First-principles data

the Zr-Co-Ni-Al compound ZrCoNi2Al4 (#123) (on the lattice of TiCoNi2Al4) was studied in GGA-PBEsol, where its average DOS within approximately ±0.2 eV of the Fermi level equals 0.481 states/eV per atom.
Zn8SeTe7 (#160) was studied in r²SCAN, where its hole effective mass (harmonic mean over directions) equals 0.259 m_0.
Within vdW-DF3-opt1, zirconium iron silicide (Zr2FeSi3) (#194) is found to have an atomic volume of 14 Å³ per atom.
the Ce-Pd-In compound CePd2In (#225) was studied in optPBE-vdW (remark: without LO-TO splitting), where its highest-frequency Γ mode without LO–TO splitting equals 130 cm-1.
Within LDA, RbAlSe2O8 (P-3m1) (at 8 GPa) is found to have an effective mass of electrons of 0.51 m_0.
Within EV93, triiron boride (#62) (+1.5% uniaxial strain along [001]) is found to have an average DOS within approximately ±0.4 eV of the Fermi level of 0.780 states/eV per atom, a spin polarization ratio near the Fermi energy of -20.49 % and a maximum local spin moment of 2.298 μ_B.
Within vdW-DF2, CrIn2Se2S2 (#74) (no spin) is found to have an average DOS within approximately ±0.4 eV of the Fermi level of 0.853 states/eV per atom.
Within sX-LDA, W3S2Se4 (#156) is found to have a calculated VBM–CBM gap of 1.1 eV.
Ag2PdF3Br (#38) was studied in rMGGAC, where its effective mass of electrons equals 0.91 m_0.
W2S3Se (R3m) was studied in rVV10, where its formation energy from the elements equals -0.8 eV per atom.
the Cu-Sn compound Cu3Sn (#194) (+1.5% shear strain between [0001] and [11-20]) was studied in PET-OMat-S (machine-learned potential), where its strain energy per atom equals 0.496 meV atom⁻¹ and its τ equals 0.761 GPa.
Within LDA, TiW2Al5 (P4/mmm) (+1% uniaxial strain along [110]) is found to have a calculated VBM–CBM gap of 0.0 eV.